Calculated properties

crystal	system	theory	remark	0 K thermochemical threshold energy [eV]
gas-phase dissociative ionization e⁻ + BMe(PH3) → BMe⁺ + PH3 + 2 e⁻	-	r2SCAN-D4//ωB97X-D3(BJ)	not checked against measurements; a ground state's spin is unsure	9.19
gas-phase DEA reaction IrHCl + e⁻ → IrCl + H⁻	-	r2SCAN-D4//ωB97X-D3(BJ)	not checked against measurements	2.22
gas-phase dissociative ionization e⁻ + TMCTS → C4H15O4Si4⁺ (SMILES C[Si]1O[SiH](C)O[SiH](C)O[SiH](C)O1) + H + 2 e⁻	parent molecule: 2,4,6,8-tetramethylcyclotetrasiloxane	PBE0-D3(BJ)//ωB97X-D3(BJ)	not checked against measurements	9.65
the gas-phase dissociative electron attachment e⁻ + ReS2 → ReS⁻ + S	-	ωB97M-V//ωB97X-D3(BJ)	not checked against measurements	2.70
gas-phase DEA reaction YCl$_{2}$I + e⁻ → YClI + Cl⁻	-	ωB97M-V//ωB97X-D3(BJ)	not checked against measurements	1.78
the gas-phase dissociative electron attachment e⁻ + V(O)Me2 → V(O)Me + CH3⁻	-	B2GP-PLYP-D3(BJ)//ωB97X-D3(BJ)	not checked against measurements	2.68
gas-phase dissociative ionization e⁻ + SnF4(NHMe2) → SnF4 + HNMe2⁺ + 2 e⁻	-	PBE0-D3(BJ)//ωB97X-D3(BJ)	not checked against measurements	9.45
ion-pair production in the gas phase (e + C$_{3}$H$_{8}$ → C$_{2}$H$_{5}$⁺ + CH$_{3}$⁻ + e)	parent molecule: propane	B2GP-PLYP-D3(BJ)//ωB97X-D3(BJ)	not checked against measurements	11.79
gas-phase dissociative electron attachment e⁻ + MoOCl(OtBu) → MoCl(OtBu) + O⁻	-	B2GP-PLYP-D3(BJ)//ωB97X-D3(BJ)	not checked against measurements	5.59
gas-phase dissociative electron attachment e⁻ + CoCp(CO) → Co(CO)⁻ + Cp	-	B2GP-PLYP-D3(BJ)//ωB97X-D3(BJ)	not checked against measurements	3.27
the gas-phase ion-pair formation e⁻ + (CF3)2CHOH → CF3CHCF3⁺ (rearranged) + OH⁻ + e⁻	parent molecule: hexafluoroisopropanol	CCSD(T)//ωB97X-D3(BJ)	not checked against measurements	11.70
gas-phase dissociative ionization e⁻ + Si2H5(NiPr2) → SiH3SiHN(CH(CH3)2)2⁺ + H + 2 e⁻	parent molecule: (diisopropylamino)disilane	r2SCAN-D4//ωB97X-D3(BJ)	not checked against measurements	9.34
the gas-phase dissociative electron attachment e⁻ + Co(NMe2)2 → Co(NMe2)⁻ + NMe2	-	r2SCAN-D4//ωB97X-D3(BJ)	not checked against measurements	1.95
gas-phase dissociative ionization e⁻ + BCl(OEt) → B(OEt) + Cl⁺ + 2 e⁻	-	CCSD(T)//ωB97X-D3(BJ)	not checked against measurements	15.95
the gas-phase dissociative ionization e⁻ + H2CS → CH2⁺ + S + 2 e⁻	-	ωB97M-V//ωB97X-D3(BJ)	not checked against measurements	15.94
gas-phase negative ion formation via e⁻ + GaH$_{2}$(NiPr$_{2}$) → GaH(NiPr$_{2}$)⁻ + H	-	B2GP-PLYP-D3(BJ)//ωB97X-D3(BJ)	not checked against measurements	2.10
the gas-phase ion-pair formation e⁻ + AsClBr2 → AsBr2⁺ + Cl⁻ + e⁻	-	r2SCAN-D4//ωB97X-D3(BJ)	not checked against measurements	7.94
dissociative electron attachment to gas-phase RuCl2(OH) yielding RuCl(OH)⁻ + Cl	-	r2SCAN-D4//ωB97X-D3(BJ)	not checked against measurements; a ground state's spin is unsure	1.09
gas-phase dissociative electron attachment e⁻ + SiMeF2 → SiF2 + CH3⁻	-	r2SCAN-D4//ωB97X-D3(BJ)	not checked against measurements	2.07
dissociative electron ionisation of an isolated WHCl molecule giving neutral WH, Cl⁺ and 2 outgoing electrons	-	PBE0-D3(BJ)//ωB97X-D3(BJ)	not checked against measurements	17.29
the gas-phase dissociative electron attachment e⁻ + MgCl(OtBu) → Mg(OtBu) + Cl⁻	-	ωB97M-V//ωB97X-D3(BJ)	not checked against measurements	1.29
the gas-phase ion-pair formation e⁻ + NMe2 → NMe⁺ (rearranged) + CH3⁻ + e⁻	parent molecule: dimethylaminyl radical	PBE0-D3(BJ)//ωB97X-D3(BJ)	not checked against measurements	10.78
the gas-phase dissociative ionization e⁻ + AlH2(OtBu) → AlH2⁺ + OtBu + 2 e⁻	-	CCSD(T)//ωB97X-D3(BJ)	not checked against measurements	12.20
gas-phase DEA reaction (CF$_{3}$CO)$_{2}$O + e⁻ → CF$_{3}$C(O)OC(O)CF$_{2}$ + F⁻	parent molecule: trifluoroacetic anhydride	r2SCAN-D4//ωB97X-D3(BJ)	not checked against measurements	1.39
the gas-phase dissociative ionization e⁻ + CuCl(CO) → Cu(CO) + Cl⁺ + 2 e⁻	-	ωB97M-V//ωB97X-D3(BJ)	not checked against measurements	18.05
dissociative electron ionisation of an isolated LuH$_{2}$ molecule into LuH⁺, atomic hydrogen and 2 outgoing electrons	-	ωB97M-V//ωB97X-D3(BJ)	not checked against measurements	9.01
dissociative electron ionisation of an isolated GaHBr molecule into GaBr⁺, atomic hydrogen and 2 outgoing electrons	-	r2SCAN-D4//ωB97X-D3(BJ)	not checked against measurements	10.69
the gas-phase dissociative ionization e⁻ + NClBr → NCl⁺ + Br + 2 e⁻	-	r2SCAN-D4//ωB97X-D3(BJ)	not checked against measurements	12.55
dissociative electron ionisation of an isolated RuBr(CO)$_{4}$ molecule into Ru(CO)$_{4}$⁺, atomic bromine and 2 outgoing electrons	-	ωB97M-V//ωB97X-D3(BJ)	not checked against measurements; far from the other functionals	9.56
dissociative electron ionisation of an isolated WS$_{3}$ molecule into WS$_{2}$⁺, atomic sulfur and 2 outgoing electrons	-	B2GP-PLYP-D3(BJ)//ωB97X-D3(BJ)	not checked against measurements; spin-contaminated	13.16
gas-phase dissociative ionization e⁻ + InH2(OiPr) → InH2 + OiPr⁺ (rearranged) + 2 e⁻	-	ωB97M-V//ωB97X-D3(BJ)	not checked against measurements	8.94
the gas-phase dissociative electron attachment e⁻ + MoO2Cl(NEt2) → MoO2(NEt2)⁻ + Cl	-	r2SCAN-D4//ωB97X-D3(BJ)	not checked against measurements	3.14